Calculated properties

At the DFT (r2SCAN) level, calcium iridate (P6322) shows a reflectance at a wavelength of 450 nm of 16 %, a reflectance at a wavelength of 550 nm of 11 %, a reflectance at a wavelength of 633 nm of 23 % and a reflectance at a wavelength of 650 nm of 29 %.
At the DFT (r2SCAN) level, La5Pd2O12 (C2/m) shows a bulk modulus of 135 GPa.